Relaxed structures from a DFT study of Cu at the Σ19 (331)[1-10] symmetric tilt grain boundary in fcc Al

They can include metastable forms and reference structures, such as a clean host or a free molecule. Learned potentials proposed many of the starting structures, and made any amorphous part.

A periodic cell (Al150Cu), relaxed in r2SCAN with the first 25 atoms held:
151
Lattice="7.0616 -6.1562 0 7.0616 6.1562 0 0 0 28.4413" pbc="T T T"
Al 2.824 -1.581 0
Al 5.649 -1.581 0
Al 8.474 -1.581 0
Al 11.299 -1.581 0
Al 7.062 4.575 0
Al 1.412 0.631 1.297
Al 4.237 0.631 1.297
Al 7.062 0.631 1.297
Al 9.886 0.631 1.297
Al 12.711 0.631 1.297
Al 4.237 -3.211 1.921
Al 7.062 -3.211 1.921
Al 9.887 -3.211 1.921
Al 5.649 2.945 1.921
Al 8.474 2.945 1.921
Al 4.237 -3.211 26.52
Al 7.062 -3.211 26.52
Al 9.887 -3.211 26.52
Al 5.649 2.945 26.52
Al 8.474 2.945 26.52
Al 1.412 0.631 27.145
Al 4.237 0.631 27.145
Al 7.062 0.631 27.145
Al 9.886 0.631 27.145
Al 12.711 0.631 27.145
Al 2.828 -1.014 2.966
Al 5.652 -1.013 2.965
Al 8.476 -1.012 2.967
Al 11.302 -1.012 2.967
Al 7.064 5.142 2.968
Al 5.658 -4.844 3.917
Al 8.482 -4.845 3.913
Al 4.247 1.312 3.917
Al 7.072 1.315 3.919
Al 9.896 1.314 3.919
Al 4.249 -2.6 4.777
Al 7.072 -2.597 4.771
Al 9.899 -2.598 4.773
Al 5.661 3.556 4.778
Al 8.486 3.558 4.779
Al 2.843 -0.325 5.706
Al 5.665 -0.32 5.706
Al 8.491 -0.322 5.707
Al 11.317 -0.319 5.706
Al 7.078 5.831 5.705
Al 5.671 -4.201 6.641
Al 8.496 -4.206 6.622
Al 4.26 1.955 6.642
Al 7.086 1.955 6.646
Al 9.906 1.955 6.647
Al 4.263 -1.94 7.529
Al 7.086 -1.934 7.519
Al 9.917 -1.933 7.521
Al 5.678 4.216 7.531
Al 8.501 4.219 7.535
Al 7.092 -5.824 8.461
Al 2.858 0.331 8.463
Al 5.678 0.347 8.466
Al 8.506 0.341 8.474
Al 11.333 0.346 8.464
Al 8.511 -3.559 9.319
Al 5.681 -3.541 9.385
Al 4.281 2.616 9.387
Al 7.104 2.616 9.402
Al 9.917 2.618 9.402
Al 7.088 -1.284 10.248
Al 9.941 -1.283 10.247
Al 4.272 -1.3 10.265
Al 5.694 4.858 10.264
Al 8.515 4.866 10.283
Al 7.09 -5.14 11.198
Al 2.889 1.016 11.2
Al 5.7 1.038 11.211
Al 8.52 1.032 11.232
Al 11.342 1.039 11.207
Al 8.519 -2.949 11.978
Al 5.677 -2.922 12.227
Al 4.302 3.235 12.232
Al 7.115 3.246 12.275
Al 9.928 3.246 12.274
Al 1.462 -0.556 12.924
Al 4.293 -0.603 12.918
Al 7.098 -0.604 12.9
Al 9.955 -0.595 12.899
Al 12.757 -0.6 12.919
Al 7.11 -4.455 14.221
Cu 8.539 -2.204 14.221
Al 5.704 1.621 14.221
Al 8.527 1.649 14.221
Al 11.351 1.621 14.221
Al 2.883 1.692 14.22
Al 1.461 -0.557 15.516
Al 4.292 -0.603 15.523
Al 7.097 -0.604 15.541
Al 9.954 -0.594 15.542
Al 12.755 -0.6 15.523
Al 5.676 -2.922 16.214
Al 4.301 3.235 16.21
Al 7.114 3.246 16.166
Al 9.927 3.246 16.168
Al 8.518 -2.949 16.464
Al 7.089 -5.14 17.243
Al 2.888 1.016 17.241
Al 5.699 1.038 17.231
Al 8.519 1.032 17.21
Al 11.342 1.039 17.235
Al 4.271 -1.3 18.177
Al 7.087 -1.284 18.194
Al 9.94 -1.283 18.194
Al 5.693 4.857 18.177
Al 8.514 4.866 18.158
Al 7.104 2.616 19.04
Al 9.916 2.617 19.039
Al 8.511 -3.559 19.122
Al 5.68 -3.541 19.056
Al 4.28 2.616 19.054
Al 7.092 -5.824 19.981
Al 2.857 0.331 19.979
Al 5.677 0.346 19.976
Al 8.505 0.341 19.967
Al 11.332 0.346 19.977
Al 4.262 -1.94 20.912
Al 7.086 -1.934 20.923
Al 9.917 -1.933 20.921
Al 5.678 4.216 20.911
Al 8.501 4.219 20.906
Al 5.671 -4.202 21.8
Al 8.495 -4.206 21.819
Al 4.259 1.954 21.799
Al 7.086 1.955 21.795
Al 9.905 1.955 21.795
Al 2.843 -0.325 22.735
Al 5.665 -0.321 22.736
Al 8.49 -0.322 22.734
Al 11.317 -0.319 22.735
Al 7.077 5.831 22.736
Al 4.248 -2.6 23.665
Al 7.072 -2.597 23.67
Al 9.899 -2.598 23.669
Al 5.661 3.556 23.664
Al 8.486 3.558 23.662
Al 5.658 -4.844 24.525
Al 8.482 -4.845 24.528
Al 4.247 1.312 24.524
Al 7.072 1.314 24.523
Al 9.896 1.314 24.523
Al 2.828 -1.014 25.475
Al 5.652 -1.013 25.476
Al 8.476 -1.012 25.474
Al 11.302 -1.012 25.475
Al 7.064 5.143 25.474

A periodic cell (Al149Cu), relaxed in r2SCAN with the first 25 atoms held:
150
Lattice="7.0616 -6.1562 0 7.0616 6.1562 0 0 0 28.4413" pbc="T T T"
Al 2.824 -1.581 0
Al 5.649 -1.581 0
Al 8.474 -1.581 0
Al 11.299 -1.581 0
Al 7.062 4.575 0
Al 1.412 0.631 1.297
Al 4.237 0.631 1.297
Al 7.062 0.631 1.297
Al 9.886 0.631 1.297
Al 12.711 0.631 1.297
Al 4.237 -3.211 1.921
Al 7.062 -3.211 1.921
Al 9.887 -3.211 1.921
Al 5.649 2.945 1.921
Al 8.474 2.945 1.921
Al 4.237 -3.211 26.52
Al 7.062 -3.211 26.52
Al 9.887 -3.211 26.52
Al 5.649 2.945 26.52
Al 8.474 2.945 26.52
Al 1.412 0.631 27.145
Al 4.237 0.631 27.145
Al 7.062 0.631 27.145
Al 9.886 0.631 27.145
Al 12.711 0.631 27.145
Al 2.828 -1.007 2.983
Al 5.651 -1.007 2.984
Al 8.475 -1.006 2.984
Al 11.299 -1.006 2.983
Al 7.064 5.151 2.983
Al 5.656 -4.828 3.938
Al 8.48 -4.829 3.937
Al 4.244 1.325 3.936
Al 7.068 1.326 3.937
Al 9.892 1.325 3.937
Al 4.247 -2.583 4.805
Al 7.07 -2.581 4.807
Al 9.894 -2.584 4.805
Al 5.658 3.571 4.803
Al 8.481 3.571 4.803
Al 2.838 -0.3 5.739
Al 5.664 -0.301 5.739
Al 8.486 -0.301 5.739
Al 11.311 -0.299 5.738
Al 7.075 5.857 5.739
Al 5.666 -4.172 6.689
Al 8.49 -4.172 6.687
Al 4.256 1.98 6.683
Al 7.078 1.975 6.688
Al 9.899 1.98 6.686
Al 4.256 -1.909 7.569
Al 7.082 -1.906 7.579
Al 9.906 -1.908 7.569
Al 5.672 4.25 7.567
Al 8.493 4.249 7.567
Al 7.086 -5.771 8.519
Al 2.846 0.38 8.513
Al 5.676 0.367 8.522
Al 8.495 0.366 8.522
Al 11.326 0.379 8.512
Al 4.266 2.654 9.45
Al 7.09 2.658 9.448
Al 9.912 2.654 9.448
Al 5.68 -3.484 9.467
Al 8.502 -3.483 9.467
Al 1.441 -1.251 10.305
Al 4.257 -1.256 10.307
Al 9.927 -1.256 10.306
Al 5.681 4.905 10.306
Al 7.092 -1.242 10.366
Al 7.097 -5.057 11.277
Al 2.867 1.084 11.274
Al 5.705 1.078 11.268
Al 8.487 1.075 11.27
Al 11.327 1.085 11.277
Al 4.258 3.279 12.327
Al 7.097 3.292 12.322
Al 9.938 3.278 12.329
Al 5.721 -2.834 12.376
Al 8.474 -2.835 12.373
Cu 7.095 -0.498 12.796
Al 1.463 -0.565 12.928
Al 4.347 -0.562 12.93
Al 9.851 -0.564 12.931
Al 12.737 -0.566 12.928
Al 7.104 -4.561 14.24
Al 2.878 1.601 14.22
Al 5.713 1.575 14.188
Al 8.493 1.577 14.187
Al 11.329 1.601 14.219
Al 7.101 -0.7 15.281
Al 9.951 -0.651 15.508
Al 1.446 -0.64 15.514
Al 4.252 -0.649 15.508
Al 12.757 -0.641 15.514
Al 5.681 -2.942 16.134
Al 8.517 -2.942 16.137
Al 4.285 3.197 16.145
Al 7.099 3.202 16.126
Al 9.913 3.199 16.143
Al 5.707 0.974 17.132
Al 8.49 0.973 17.131
Al 7.098 -5.143 17.185
Al 2.864 1.008 17.186
Al 11.333 1.008 17.185
Al 4.268 -1.318 18.138
Al 7.094 -1.31 18.07
Al 9.92 -1.318 18.138
Al 5.685 4.841 18.145
Al 8.502 4.84 18.145
Al 5.679 -3.552 18.995
Al 8.503 -3.551 18.995
Al 4.276 2.587 18.991
Al 7.091 2.584 18.985
Al 9.906 2.587 18.99
Al 7.087 -5.83 19.937
Al 2.851 0.325 19.934
Al 5.68 0.319 19.918
Al 8.495 0.318 19.917
Al 11.323 0.324 19.933
Al 4.258 -1.955 20.872
Al 9.908 -1.955 20.872
Al 7.084 -1.949 20.856
Al 5.672 4.199 20.877
Al 8.494 4.199 20.877
Al 5.666 -4.212 21.762
Al 8.492 -4.212 21.762
Al 4.256 1.938 21.76
Al 7.079 1.937 21.76
Al 9.9 1.938 21.759
Al 2.839 -0.335 22.704
Al 5.664 -0.336 22.698
Al 8.488 -0.336 22.698
Al 11.313 -0.334 22.705
Al 7.076 5.822 22.705
Al 4.245 -2.608 23.641
Al 7.071 -2.606 23.638
Al 9.895 -2.609 23.641
Al 5.658 3.546 23.643
Al 8.482 3.546 23.643
Al 8.481 -4.851 24.505
Al 5.656 -4.85 24.505
Al 4.245 1.303 24.504
Al 7.068 1.303 24.503
Al 9.891 1.303 24.503
Al 2.827 -1.015 25.46
Al 5.652 -1.016 25.459
Al 8.476 -1.016 25.459
Al 11.301 -1.014 25.46
Al 7.065 5.142 25.46

A periodic cell (Al149Cu), relaxed in r2SCAN with the first 25 atoms held:
150
Lattice="7.0616 -6.1562 0 7.0616 6.1562 0 0 0 28.4413" pbc="T T T"
Al 2.824 -1.581 0
Al 5.649 -1.581 0
Al 8.474 -1.581 0
Al 11.299 -1.581 0
Al 7.062 4.575 0
Al 1.412 0.631 1.297
Al 4.237 0.631 1.297
Al 7.062 0.631 1.297
Al 9.886 0.631 1.297
Al 12.711 0.631 1.297
Al 4.237 -3.211 1.921
Al 7.062 -3.211 1.921
Al 9.887 -3.211 1.921
Al 5.649 2.945 1.921
Al 8.474 2.945 1.921
Al 4.237 -3.211 26.52
Al 7.062 -3.211 26.52
Al 9.887 -3.211 26.52
Al 5.649 2.945 26.52
Al 8.474 2.945 26.52
Al 1.412 0.631 27.145
Al 4.237 0.631 27.145
Al 7.062 0.631 27.145
Al 9.886 0.631 27.145
Al 12.711 0.631 27.145
Al 2.825 -1.012 2.978
Al 5.651 -1.013 2.978
Al 8.475 -1.014 2.978
Al 11.302 -1.011 2.979
Al 7.063 5.146 2.978
Al 5.657 -4.842 3.933
Al 8.479 -4.842 3.934
Al 4.24 1.315 3.933
Al 7.066 1.313 3.934
Al 9.893 1.313 3.934
Al 4.246 -2.599 4.793
Al 7.07 -2.601 4.8
Al 9.892 -2.599 4.795
Al 5.657 3.56 4.794
Al 8.481 3.559 4.793
Al 2.835 -0.32 5.728
Al 5.663 -0.319 5.732
Al 8.486 -0.32 5.732
Al 11.311 -0.321 5.729
Al 7.074 5.838 5.731
Al 5.667 -4.202 6.68
Al 8.486 -4.202 6.681
Al 4.253 1.962 6.668
Al 7.076 1.962 6.674
Al 9.901 1.961 6.669
Al 4.26 -1.94 7.562
Al 7.08 -1.942 7.568
Al 9.899 -1.94 7.56
Al 5.67 4.228 7.56
Al 8.492 4.229 7.56
Al 7.084 -5.798 8.524
Al 2.856 0.343 8.486
Al 8.495 0.348 8.497
Al 11.313 0.343 8.485
Al 5.674 0.35 8.498
Al 4.26 2.626 9.432
Al 7.09 2.637 9.438
Al 9.918 2.627 9.431
Al 5.699 -3.553 9.46
Al 8.474 -3.558 9.466
Al 4.268 -1.297 10.291
Al 7.089 -1.28 10.286
Al 9.909 -1.299 10.291
Al 5.688 4.891 10.29
Al 8.494 4.891 10.289
Cu 7.089 -5.145 11.189
Al 2.838 1.036 11.224
Al 11.351 1.037 11.223
Al 5.683 1.043 11.253
Al 8.507 1.043 11.253
Al 5.706 -2.974 12.272
Al 8.488 -2.974 12.273
Al 4.276 3.257 12.286
Al 7.098 3.26 12.306
Al 9.919 3.256 12.285
Al 4.262 -0.606 12.916
Al 7.099 -0.637 12.917
Al 9.935 -0.604 12.916
Al 1.406 -0.528 12.88
Al 12.786 -0.527 12.88
Al 7.101 -4.513 14.232
Al 2.868 1.627 14.219
Al 5.69 1.614 14.21
Al 8.517 1.613 14.208
Al 11.337 1.627 14.219
Al 1.456 -0.595 15.483
Al 4.281 -0.599 15.506
Al 7.104 -0.595 15.508
Al 9.927 -0.598 15.508
Al 12.752 -0.597 15.483
Al 4.276 3.249 16.137
Al 9.925 3.248 16.136
Al 7.101 3.251 16.132
Al 5.688 -2.907 16.158
Al 8.513 -2.906 16.157
Al 7.1 -5.12 17.184
Al 2.86 1.042 17.184
Al 5.688 1.048 17.185
Al 8.513 1.047 17.186
Al 11.341 1.04 17.185
Al 4.269 -1.281 18.143
Al 7.095 -1.279 18.146
Al 9.921 -1.281 18.143
Al 5.684 4.876 18.136
Al 8.508 4.876 18.135
Al 5.681 -3.531 19.007
Al 8.505 -3.53 19.007
Al 4.267 2.629 19.004
Al 7.094 2.631 19.005
Al 9.919 2.629 19.005
Al 7.088 -5.806 19.938
Al 2.85 0.352 19.939
Al 5.676 0.353 19.94
Al 8.502 0.353 19.941
Al 11.327 0.352 19.94
Al 4.26 -1.929 20.882
Al 7.085 -1.929 20.882
Al 9.909 -1.929 20.881
Al 5.673 4.229 20.879
Al 8.497 4.228 20.879
Al 5.668 -4.193 21.77
Al 8.492 -4.194 21.769
Al 4.255 1.964 21.768
Al 7.08 1.964 21.769
Al 9.905 1.964 21.769
Al 2.84 -0.317 22.71
Al 5.665 -0.316 22.711
Al 8.489 -0.316 22.712
Al 11.314 -0.317 22.71
Al 7.077 5.839 22.709
Al 4.247 -2.595 23.646
Al 7.071 -2.594 23.647
Al 9.895 -2.595 23.646
Al 5.659 3.562 23.645
Al 8.483 3.562 23.645
Al 5.657 -4.84 24.51
Al 8.481 -4.84 24.51
Al 4.245 1.316 24.509
Al 7.069 1.316 24.509
Al 9.895 1.316 24.509
Al 2.827 -1.01 25.464
Al 5.652 -1.011 25.463
Al 8.477 -1.011 25.464
Al 11.302 -1.01 25.463
Al 7.064 5.146 25.464

A periodic cell (Al149Cu), relaxed in r2SCAN with the first 25 atoms held:
150
Lattice="7.0616 -6.1562 0 7.0616 6.1562 0 0 0 28.4413" pbc="T T T"
Al 2.824 -1.581 0
Al 5.649 -1.581 0
Al 8.474 -1.581 0
Al 11.299 -1.581 0
Al 7.062 4.575 0
Al 1.412 0.631 1.297
Al 4.237 0.631 1.297
Al 7.062 0.631 1.297
Al 9.886 0.631 1.297
Al 12.711 0.631 1.297
Al 4.237 -3.211 1.921
Al 7.062 -3.211 1.921
Al 9.887 -3.211 1.921
Al 5.649 2.945 1.921
Al 8.474 2.945 1.921
Al 4.237 -3.211 26.52
Al 7.062 -3.211 26.52
Al 9.887 -3.211 26.52
Al 5.649 2.945 26.52
Al 8.474 2.945 26.52
Al 1.412 0.631 27.145
Al 4.237 0.631 27.145
Al 7.062 0.631 27.145
Al 9.886 0.631 27.145
Al 12.711 0.631 27.145
Al 2.828 -1.011 2.979
Al 5.653 -1.011 2.978
Al 8.476 -1.011 2.978
Al 11.299 -1.01 2.979
Al 7.064 5.145 2.98
Al 5.657 -4.841 3.936
Al 8.481 -4.84 3.935
Al 4.247 1.313 3.934
Al 7.069 1.307 3.938
Al 9.891 1.312 3.935
Al 4.246 -2.597 4.794
Al 7.071 -2.596 4.796
Al 9.895 -2.597 4.793
Al 5.66 3.558 4.795
Al 8.482 3.558 4.795
Al 2.838 -0.316 5.73
Al 5.665 -0.324 5.737
Al 8.488 -0.324 5.737
Al 11.315 -0.316 5.729
Al 7.076 5.843 5.735
Al 5.667 -4.187 6.684
Al 8.492 -4.186 6.683
Al 4.257 1.958 6.676
Al 7.08 1.956 6.676
Al 9.9 1.957 6.672
Al 4.252 -1.931 7.551
Al 7.086 -1.923 7.582
Al 9.916 -1.935 7.552
Al 5.673 4.228 7.554
Al 8.496 4.227 7.554
Al 7.088 -5.792 8.503
Al 5.691 0.338 8.506
Al 8.482 0.335 8.509
Al 2.857 0.353 8.504
Al 11.318 0.35 8.504
Al 4.257 2.628 9.432
Al 7.093 2.639 9.424
Al 9.926 2.627 9.432
Al 5.705 -3.496 9.454
Al 8.479 -3.496 9.453
Cu 7.089 -1.268 10.154
Al 4.331 -1.286 10.291
Al 9.858 -1.286 10.294
Al 5.672 4.87 10.289
Al 8.517 4.87 10.288
Al 7.1 -5.134 11.248
Al 2.869 1.033 11.239
Al 5.702 1.018 11.216
Al 8.497 1.019 11.214
Al 11.334 1.034 11.239
Al 5.7 -2.923 12.266
Al 8.506 -2.926 12.269
Al 4.272 3.23 12.277
Al 7.1 3.224 12.286
Al 9.928 3.231 12.28
Al 7.103 -0.652 12.808
Al 1.46 -0.613 12.923
Al 4.288 -0.61 12.92
Al 9.918 -0.611 12.921
Al 12.747 -0.615 12.924
Al 7.104 -4.553 14.21
Al 2.871 1.608 14.203
Al 5.696 1.592 14.197
Al 8.511 1.595 14.198
Al 11.34 1.606 14.206
Al 7.102 -0.61 15.446
Al 1.452 -0.606 15.513
Al 4.275 -0.607 15.51
Al 9.932 -0.608 15.51
Al 12.754 -0.607 15.513
Al 5.689 -2.919 16.128
Al 8.513 -2.919 16.127
Al 4.278 3.23 16.132
Al 7.099 3.232 16.138
Al 9.922 3.23 16.132
Al 7.099 -5.116 17.189
Al 2.864 1.037 17.188
Al 5.694 1.025 17.178
Al 8.505 1.025 17.177
Al 11.336 1.038 17.186
Al 4.27 -1.293 18.141
Al 7.095 -1.289 18.117
Al 9.919 -1.293 18.14
Al 5.682 4.864 18.142
Al 8.506 4.864 18.142
Al 5.681 -3.532 19.003
Al 8.504 -3.532 19.004
Al 4.27 2.618 19.002
Al 7.092 2.617 19.004
Al 9.914 2.618 19.001
Al 7.088 -5.812 19.939
Al 2.851 0.344 19.939
Al 5.677 0.34 19.935
Al 8.499 0.34 19.934
Al 11.324 0.344 19.938
Al 4.259 -1.936 20.881
Al 7.084 -1.934 20.874
Al 9.908 -1.936 20.88
Al 5.671 4.22 20.881
Al 8.496 4.22 20.881
Al 5.667 -4.198 21.767
Al 8.491 -4.198 21.767
Al 4.255 1.956 21.766
Al 7.079 1.955 21.768
Al 9.903 1.955 21.766
Al 2.838 -0.322 22.71
Al 5.664 -0.322 22.708
Al 8.488 -0.322 22.708
Al 11.313 -0.321 22.709
Al 7.076 5.835 22.71
Al 4.246 -2.598 23.645
Al 7.071 -2.598 23.642
Al 9.895 -2.599 23.645
Al 5.658 3.558 23.646
Al 8.482 3.558 23.646
Al 5.656 -4.841 24.509
Al 8.48 -4.842 24.509
Al 4.245 1.312 24.508
Al 7.069 1.313 24.509
Al 9.892 1.313 24.508
Al 2.827 -1.012 25.463
Al 5.652 -1.011 25.462
Al 8.476 -1.013 25.462
Al 11.3 -1.012 25.463
Al 7.064 5.145 25.462

A periodic cell (Al150Cu), relaxed in r2SCAN with the first 25 atoms held:
151
Lattice="7.0616 -6.1562 0 7.0616 6.1562 0 0 0 28.4413" pbc="T T T"
Al 2.824 -1.581 0
Al 5.649 -1.581 0
Al 8.474 -1.581 0
Al 11.299 -1.581 0
Al 7.062 4.575 0
Al 1.412 0.631 1.297
Al 4.237 0.631 1.297
Al 7.062 0.631 1.297
Al 9.886 0.631 1.297
Al 12.711 0.631 1.297
Al 4.237 -3.211 1.921
Al 7.062 -3.211 1.921
Al 9.887 -3.211 1.921
Al 5.649 2.945 1.921
Al 8.474 2.945 1.921
Al 4.237 -3.211 26.52
Al 7.062 -3.211 26.52
Al 9.887 -3.211 26.52
Al 5.649 2.945 26.52
Al 8.474 2.945 26.52
Al 1.412 0.631 27.145
Al 4.237 0.631 27.145
Al 7.062 0.631 27.145
Al 9.886 0.631 27.145
Al 12.711 0.631 27.145
Al 2.828 -1.005 2.968
Al 5.652 -1.004 2.965
Al 8.477 -1.004 2.967
Al 11.303 -1.004 2.967
Al 7.064 5.151 2.97
Al 5.66 -4.825 3.918
Al 8.483 -4.828 3.909
Al 4.246 1.332 3.919
Al 7.073 1.333 3.919
Al 9.896 1.332 3.918
Al 4.249 -2.576 4.779
Al 7.074 -2.575 4.77
Al 9.899 -2.575 4.774
Al 5.661 3.581 4.781
Al 8.486 3.581 4.781
Al 2.842 -0.296 5.711
Al 5.664 -0.287 5.705
Al 8.492 -0.293 5.708
Al 11.319 -0.285 5.706
Al 7.079 5.861 5.711
Al 5.671 -4.164 6.641
Al 8.495 -4.179 6.61
Al 4.258 1.994 6.643
Al 7.085 1.996 6.647
Al 9.908 1.997 6.646
Al 4.262 -1.894 7.531
Al 7.083 -1.889 7.512
Al 9.922 -1.888 7.515
Al 5.678 4.261 7.532
Al 8.501 4.267 7.541
Al 7.088 -5.773 8.484
Al 2.861 0.384 8.487
Al 5.667 0.405 8.466
Al 8.505 0.403 8.467
Al 11.339 0.4 8.461
Al 8.511 -3.51 9.272
Al 5.689 -3.476 9.389
Al 4.272 2.676 9.396
Al 7.093 2.683 9.403
Al 9.931 2.684 9.401
Al 7.082 -1.202 10.225
Al 9.937 -1.21 10.239
Al 1.452 -1.231 10.292
Al 4.284 -1.246 10.288
Al 5.675 4.906 10.291
Al 7.14 -5.038 11.244
Al 5.649 1.132 11.225
Al 8.521 1.13 11.194
Al 11.397 1.133 11.21
Al 2.838 1.125 11.256
Cu 8.484 -2.793 11.608
Al 7.082 3.279 12.295
Al 9.963 3.276 12.294
Al 5.839 -2.877 12.353
Al 4.134 3.287 12.369
Al 1.467 -0.578 12.932
Al 4.321 -0.582 12.91
Al 12.746 -0.567 12.911
Al 7.112 -0.478 12.859
Al 9.967 -0.439 12.865
Al 8.583 -2.443 13.964
Al 5.718 1.62 14.234
Al 8.532 1.647 14.242
Al 11.354 1.633 14.237
Al 7.083 -4.697 14.352
Al 2.936 1.436 14.353
Al 1.469 -0.712 15.546
Al 4.318 -0.711 15.532
Al 7.105 -0.667 15.502
Al 12.747 -0.702 15.531
Al 9.963 -0.643 15.509
Al 5.712 -2.99 16.219
Al 4.276 3.168 16.203
Al 7.106 3.165 16.21
Al 9.945 3.163 16.211
Al 8.522 -3.01 16.465
Al 2.887 0.933 17.247
Al 5.7 0.965 17.227
Al 8.523 0.953 17.21
Al 11.354 0.967 17.237
Al 7.101 -5.223 17.252
Al 4.281 -1.357 18.189
Al 7.097 -1.337 18.187
Al 9.941 -1.336 18.187
Al 5.691 4.8 18.187
Al 8.517 4.805 18.188
Al 4.279 2.56 19.049
Al 7.105 2.559 19.046
Al 9.922 2.56 19.047
Al 5.692 -3.597 19.053
Al 8.514 -3.614 19.124
Al 7.094 -5.872 19.992
Al 2.862 0.285 19.991
Al 5.68 0.299 19.981
Al 8.509 0.294 19.971
Al 11.336 0.298 19.982
Al 4.268 -1.984 20.916
Al 7.088 -1.975 20.922
Al 9.92 -1.975 20.92
Al 5.677 4.171 20.913
Al 8.503 4.174 20.916
Al 5.672 -4.237 21.803
Al 8.497 -4.24 21.821
Al 4.261 1.92 21.8
Al 7.087 1.921 21.8
Al 9.908 1.92 21.8
Al 2.844 -0.354 22.738
Al 5.665 -0.35 22.738
Al 8.491 -0.351 22.736
Al 11.319 -0.35 22.738
Al 7.079 5.802 22.739
Al 4.249 -2.62 23.669
Al 7.074 -2.619 23.672
Al 9.899 -2.62 23.669
Al 5.661 3.535 23.667
Al 8.486 3.537 23.668
Al 5.658 -4.86 24.523
Al 8.484 -4.862 24.528
Al 4.248 1.295 24.523
Al 7.072 1.296 24.522
Al 9.896 1.295 24.522
Al 2.828 -1.021 25.478
Al 5.652 -1.021 25.477
Al 8.476 -1.021 25.475
Al 11.301 -1.021 25.476
Al 7.064 5.135 25.477

A periodic cell (Al149Cu), relaxed in r2SCAN with the first 25 atoms held:
150
Lattice="7.0616 -6.1562 0 7.0616 6.1562 0 0 0 28.4413" pbc="T T T"
Al 2.824 -1.581 0
Al 5.649 -1.581 0
Al 8.474 -1.581 0
Al 11.299 -1.581 0
Al 7.062 4.575 0
Al 1.412 0.631 1.297
Al 4.237 0.631 1.297
Al 7.062 0.631 1.297
Al 9.886 0.631 1.297
Al 12.711 0.631 1.297
Al 4.237 -3.211 1.921
Al 7.062 -3.211 1.921
Al 9.887 -3.211 1.921
Al 5.649 2.945 1.921
Al 8.474 2.945 1.921
Al 4.237 -3.211 26.52
Al 7.062 -3.211 26.52
Al 9.887 -3.211 26.52
Al 5.649 2.945 26.52
Al 8.474 2.945 26.52
Al 1.412 0.631 27.145
Al 4.237 0.631 27.145
Al 7.062 0.631 27.145
Al 9.886 0.631 27.145
Al 12.711 0.631 27.145
Al 2.827 -1.011 2.979
Al 5.653 -1.013 2.979
Al 8.476 -1.014 2.979
Al 11.3 -1.011 2.981
Al 7.064 5.146 2.98
Al 5.657 -4.84 3.934
Al 8.482 -4.84 3.934
Al 4.244 1.316 3.934
Al 7.069 1.316 3.934
Al 9.894 1.315 3.933
Al 4.246 -2.597 4.798
Al 7.071 -2.595 4.799
Al 9.895 -2.596 4.798
Al 5.659 3.561 4.798
Al 8.483 3.56 4.797
Al 2.84 -0.318 5.733
Al 5.664 -0.317 5.733
Al 8.489 -0.317 5.733
Al 11.315 -0.317 5.733
Al 7.077 5.84 5.734
Al 5.668 -4.194 6.678
Al 8.492 -4.193 6.678
Al 4.253 1.962 6.678
Al 7.08 1.961 6.678
Al 9.905 1.962 6.677
Al 4.26 -1.93 7.559
Al 7.085 -1.93 7.563
Al 9.909 -1.929 7.562
Al 5.672 4.227 7.561
Al 8.497 4.227 7.56
Al 7.09 -5.805 8.506
Al 2.851 0.349 8.508
Al 5.677 0.348 8.509
Al 8.5 0.347 8.508
Al 11.326 0.349 8.505
Al 5.683 -3.527 9.447
Al 8.504 -3.527 9.448
Al 4.268 2.63 9.437
Al 7.093 2.63 9.442
Al 9.92 2.63 9.438
Al 4.274 -1.291 10.306
Al 7.096 -1.295 10.312
Al 9.916 -1.291 10.306
Al 5.684 4.873 10.303
Al 8.508 4.874 10.303
Al 11.339 1.046 11.25
Al 7.101 -5.097 11.263
Al 2.863 1.046 11.251
Al 5.685 1.047 11.256
Al 8.515 1.045 11.254
Al 4.265 3.241 12.323
Al 7.102 3.25 12.315
Al 9.938 3.241 12.316
Al 5.715 -2.95 12.398
Al 8.488 -2.95 12.401
Al 1.44 -0.581 12.93
Al 4.281 -0.606 12.927
Al 7.105 -0.592 12.927
Al 9.929 -0.604 12.927
Al 12.765 -0.581 12.929
Cu 7.102 -4.573 14.22
Al 2.825 1.571 14.221
Al 5.688 1.612 14.221
Al 8.527 1.615 14.221
Al 11.382 1.572 14.221
Al 1.44 -0.581 15.512
Al 4.281 -0.606 15.515
Al 7.105 -0.592 15.514
Al 9.929 -0.604 15.515
Al 12.765 -0.58 15.513
Al 5.715 -2.95 16.043
Al 8.488 -2.95 16.041
Al 4.265 3.241 16.118
Al 9.938 3.241 16.125
Al 7.102 3.25 16.126
Al 7.101 -5.097 17.179
Al 2.863 1.046 17.191
Al 5.685 1.047 17.186
Al 8.515 1.045 17.187
Al 11.339 1.046 17.192
Al 4.274 -1.291 18.136
Al 7.096 -1.295 18.129
Al 9.915 -1.291 18.136
Al 5.684 4.874 18.139
Al 8.508 4.874 18.139
Al 5.683 -3.527 18.994
Al 8.504 -3.527 18.994
Al 4.268 2.63 19.004
Al 7.093 2.63 18.999
Al 9.92 2.63 19.003
Al 7.09 -5.805 19.936
Al 2.85 0.349 19.934
Al 5.677 0.348 19.933
Al 8.5 0.347 19.933
Al 11.326 0.349 19.936
Al 4.26 -1.93 20.882
Al 7.085 -1.93 20.879
Al 9.909 -1.929 20.88
Al 5.672 4.228 20.881
Al 8.497 4.227 20.881
Al 5.668 -4.194 21.764
Al 8.492 -4.193 21.764
Al 4.253 1.962 21.764
Al 7.08 1.961 21.763
Al 9.905 1.962 21.765
Al 2.84 -0.318 22.708
Al 5.664 -0.317 22.709
Al 8.489 -0.317 22.708
Al 11.314 -0.317 22.708
Al 7.077 5.84 22.707
Al 4.246 -2.596 23.644
Al 7.071 -2.594 23.643
Al 9.895 -2.596 23.643
Al 5.659 3.561 23.644
Al 8.483 3.56 23.644
Al 5.657 -4.84 24.508
Al 8.482 -4.84 24.507
Al 4.244 1.316 24.508
Al 7.069 1.316 24.508
Al 9.894 1.315 24.508
Al 2.827 -1.011 25.463
Al 5.653 -1.013 25.463
Al 8.476 -1.014 25.462
Al 11.3 -1.011 25.461
Al 7.064 5.146 25.462
